DFT results

r2SCAN+rVV10 run on monolayer PtSTe stacked on monolayer MoxW1−xSe2 (x = 0.75) finished: interlayer binding energy = 16.02 meV/Å^2, interlayer distance = 3.689 Å, dipole-induced potential step at the interface = -0.095 eV
r2SCAN+rVV10 with HSE06 band edges run on cubic Ba3SnO(110) on top of hexagonal MoS2(0001) (remark: this method failed a lab check: a barrier's change between two metals on one substrate) finished: electron Schottky barrier = 0.35 eV, hole Schottky barrier = 1.10 eV
hybrid DFT (HSE06) run on Br as an interstitial at the interface of GaAs on Ge(110), 1.46×10¹⁴ per cm² (remark: another sort of site lies lower) finished: segregation energy relative to bulk germanium = -0.33 eV
r2SCAN with hybrid band edges run on amorphous Y0.7Hf0.3O1.65 on monolayer MoSe2 (remark: a learned potential made the glass; this method failed its lab check) finished: ΔE_c (Y0.7Hf0.3O1.65 relative to MoSe2) = 2.938 eV, ΔE_v (barrier for holes) = 1.156 eV
r2SCAN with hybrid band edges run on GaN/AlBO3 interface (remark: a learned potential made the glass) finished: ΔE_v (barrier for holes) = 1.738 eV
DFT (r2SCAN) run on GdSi2 on top of Ge(111) finished: areal energy density of the interface = -0.24 J/m²
r2SCAN+rVV10 run on tetragonal MgSiAs2(110)/tetragonal AgGaS2(110) interface (remark: not checked against measurements) finished: band offset VBM(MgSiAs2) − VBM(AgGaS2) = 0.55 eV, band offset CBM(MgSiAs2) − CBM(AgGaS2) = 0.41 eV
r2SCAN+rVV10 with HSE06 band edges run on chalcopyrite CaGeN2(101)/orthorhombic BaCO3(100) interface finished: band offset VBM(CaGeN2) − VBM(BaCO3) = 1.97 eV, band offset CBM(CaGeN2) − CBM(BaCO3) = -0.28 eV
r2SCAN+rVV10 run on hexagonal InN(10-10) with an orthorhombic NbB(111) overlayer (remark: this method failed a lab check: work of separation) finished: work of separation W_sep = 3.07 J/m²
r2SCAN+rVV10 with HSE06 band edges run on anti-ThCr2Si2-type La2BiO2(103) on top of cubic Li2S(110) (remark: this method failed a lab check: a barrier's change between two metals on one substrate) finished: electron Schottky barrier = 1.77 eV, hole Schottky barrier = 2.56 eV
r2SCAN+rVV10 run on trigonal HfS2(0001) with a 4H-CdBr2(0001) [4H polytype] overlayer finished: work of separation W_sep = 0.20 J/m², minimum atom–atom distance between film and substrate = 3.48 Å, interfacial dipole shift = -0.05 eV
r2SCAN+rVV10 with HSE06 band edges run on Ti(11-20)/1L α-In2Se3 (octahedral In down) contact (remark: the sheet didn't stay whole; this method failed a lab check: a barrier's change between two contacts, against spectra) finished: electron Schottky barrier = -0.15 eV, hole Schottky barrier = 1.688 eV
HSE06 + SOC run on AlP/InxGa1−xP (x = 0.625) interface, pseudomorphic on GaAs(001) finished: band offset CBM(In0.625Ga0.375P) − CBM(AlP) = 0.304 eV, band offset VBM(AlP) − VBM(In0.625Ga0.375P) = -0.445 eV, calculated band gap of AlP = 1.886 eV, calculated band gap of In0.625Ga0.375P = 1.745 eV
r2SCAN+rVV10 run on cubic ZnS(110) with a rhombohedral Sb(0001) overlayer (remark: this method failed a lab check: work of separation) finished: work of separation W_sep = 0.32 J/m²
r2SCAN+rVV10 run on orthorhombic PtF4(100) with a tetragonal ThOSe(001) overlayer finished: work of separation W_sep = 1.12 J/m², minimum atom–atom distance between film and substrate = 2.39 Å, interfacial dipole shift = -3.33 eV
r2SCAN with HSE06 band edges run on crystalline Ru3Nb/Al2O3, with 7 O/nm² at the interface (remark: a learned potential made the glass; doubtful) finished: hole Schottky barrier = 3.254 eV
r2SCAN+rVV10 with HSE06 band edges run on monoclinic HfSe3(001)/cubic Lu2O3(110) interface finished: band offset VBM(HfSe3) − VBM(Lu2O3) = 0.78 eV, band offset CBM(HfSe3) − CBM(Lu2O3) = -4.11 eV
DFT (r2SCAN) run on Ca on InAs(001) finished: areal energy density of the interface = -3.65 J/m²
DFT (r2SCAN) run on TaRu on top of diamond(110) finished: areal energy density of the interface = 2.19 J/m²
hybrid DFT (HSE06) run on S substituting for Si at the Si(001)/SiO2 interface (graded model), sheet concentration of 1.69×10¹⁴ atoms/cm² (remark: another sort of site lies lower; energies inside the oxide are probably several eV too high; a lone dopant may differ; an idealized interface; this method failed its lab check) finished: energy difference ΔE for Si-site substitution in bulk-like Si, measured from the main interface site = 1.24 eV, energy change on moving the impurity from the main interface site to a substitutional site in the second atomic layer of Si = 0.00 eV, site preference energy for O substitution in the interface, measured from the main interface site = -1.42 eV, E(Si site, bulk SiO2) − E(main interface site) = 8.20 eV
r2SCAN+rVV10 run on Fm-3m Pd(110) on F-43m ScAuSn(110) (remark: this method failed a lab check: work of separation) finished: work of separation W_sep = 3.87 J/m²
r2SCAN+rVV10 run on monolayer MoSe2 stacked on monolayer SiH finished: interlayer binding energy = 9.86 meV/Å^2, interlayer distance = 2.745 Å, dipole-induced potential step at the interface = 0.035 eV
a dielectric-dependent hybrid + SOC run on CaSnO3/CaxPb1−xZrO3 (x = 0.5) interface, pseudomorphic on CaSnO3(001) finished: band offset VBM(CaSnO3) − VBM(Ca0.5Pb0.5ZrO3) = -1.824 eV, calculated band gap of CaSnO3 = 4.986 eV, calculated band gap of Ca0.5Pb0.5ZrO3 = 4.290 eV
r2SCAN+rVV10 run on monoclinic tungsten trioxide-structured WO3(010)/Pt(001) interface (remark: this method failed a lab check: a work of adhesion's change between two substrates) finished: work of separation W_sep = 0.59 J/m², work of adhesion W_ad (at most 2γ_metal) = 0.59 J/m², wetting angle = 140 degrees
r2SCAN+rVV10 run on Pnma BeAl2O4(100) on Pnma BiCuS2(001) finished: work of separation W_sep = 0.84 J/m², minimum atom–atom distance between film and substrate = 2.01 Å, interfacial dipole shift = 0.24 eV
r2SCAN with HSE06 band edges run on MoNi4 on top of diamond(111) (remark: this method failed its lab check) finished: electron Schottky barrier = 4.41 eV, hole Schottky barrier = 0.89 eV
r2SCAN+rVV10 run on rhombohedral Sb2Te2Se(0001) with a hexagonal WC(10-11) overlayer (remark: this method failed a lab check: work of separation) finished: work of separation W_sep = 1.35 J/m²
r2SCAN+rVV10 with HSE06 band edges run on fluorite CaF2(110)/orthorhombic AlGaN2(100) [wurtzite (11-20)] interface finished: band offset VBM(CaF2) − VBM(AlGaN2) = -4.33 eV, band offset CBM(CaF2) − CBM(AlGaN2) = 0.77 eV
r2SCAN+rVV10 with HSE06 band edges run on cubic AlAs(111)A/trigonal La2O3(0001) interface finished: band offset VBM(AlAs) − VBM(La2O3) = 3.26 eV, band offset CBM(AlAs) − CBM(La2O3) = -0.04 eV
DFT (r2SCAN) run on amorphous Ga0.5Si0.5O1.5N0.17 on GaN (remark: a learned potential made the glass) finished: ρ (insulator) = 3.264 g/cc, gate dielectric optical permittivity ε_opt = 2.624
a dielectric-dependent hybrid + SOC run on BaSnO3/LaLuxY1−xO3 (x = 0.75) interface, pseudomorphic on LaLu0.75Y0.25O3(001) (remark: this method failed a lab check: barrier for electrons) finished: band offset CBM(LaLu0.75Y0.25O3) − CBM(BaSnO3) = 4.591 eV
DFT (r2SCAN) run on crystalline MoW on amorphous Al2O3 with 7 O/nm² between them (remark: a learned potential made the glass; this method failed its lab check) finished: metal gate effective work function = 4.968 eV